compound; space group; system; functional; remark; result
Mg2AgAlSe4; I-42m; -; MACE-MPA-0 (machine-learned potential); -; lowest Γ-point phonon frequency excluding acoustic modes (imaginary reported as negative) 43.17 1/cm
TaNb3W4; Pmmm; -; vdW-DF-cx; -; D(E) averaged from about 0.4 eV below to about 0.4 eV above EF 0.721 states/eV per atom
Sr2Pd4PSb3; P-4m2; point defect S(P), 1 out of 4; DFT-r2SCAN; -; "lattice constant a 4.631 angstrom; unit-cell parameter c 10.42 angstrom; mean distance between the dopant and its 4 nearest neighbours 2.732 angstrom; atomic volume change ΔΩ/Ω0 0.420 %"
SiBi3O7; P63; neutral point defect V(O) (1-fold site), 44-atom supercell, referenced to the pure elements; DFT-r2SCAN; -; E_f 1.88 eV
BaYBSe4; P21/m; point defect La(Ba), 1 out of 8; DFT-r2SCAN; -; "lattice constant a 6.509 angstrom; lattice parameter b 6.690 angstrom; unit-cell parameter c 8.492 angstrom; mean distance between the dopant and its 8 nearest neighbours 3.228 angstrom; atomic volume change ΔΩ/Ω0 -1.242 %"
Ca4Sb2N; I4/mmm; (100) surface, 9.5-Å-thick slab; DFT-r2SCAN; -; D(E) averaged from about 0.2 eV below to about 0.2 eV above EF 0.948 states/eV per atom
RbKMg6Cd2P6; Fmm2; -; mBEEF; -; ΔE_mix vs. Pmm2 KMg3CdP3 and Pmm2 RbMg3CdP3 0.666 meV atom⁻¹
RbCaCl3; P4/mbm; (100) surface, 3.7 Å film; HSE12; -; theoretical smallest valence-to-conduction band gap at the same k-point 5.947 eV
SiSn; P-3m1; -; DFT-HSE06; -; theoretical smallest valence-to-conduction band gap at the same k-point 0.898 eV
InSnSb; F-43m; -; DFT-r2SCAN; -; volume per atom 32.3 Å^3/atom
Ca4RhAu3; R-3m; -; DFT-PBEsol; -; heat of formation -0.62 eV atom⁻¹
ZrPdSi; Pnma; vanadium on the Zr site, 1 out of 8; DFT-PBEsol; doubtful: the moment doesn't fit the electron count, so bands are partly filled on this k-mesh; "net spin magnetic moment per cell 0.727 μ_B; maximum spin magnetic moment on a single atom 0.757 μ_B"
Ca4N2Se; Cmcm; Br substituting for Se, 1 in 4; rSCAN; -; "net spin magnetic moment per cell 0.926 μ_B; maximum spin magnetic moment on a single atom 0.165 μ_B"
Pt4Pd5Zn4; -; film, in (110) orientation,, slab thickness of about 14 Å, surface indexed in the ordered cell; DFT-PBEsol; -; vacuum work function 5.06 eV
ZrWTi3C5; R3m; neutral point defect W(Zr), 40-atom supercell, referenced to the pure elements; optB86b-vdW; doubtful: it includes the strain energy of another functional's geometry; E_f 1.31 eV
Ta3In; P4/mmm; (110) surface, 9.6-Å-thick slab; DFT-r2SCAN; -; vacuum work function 4.82 eV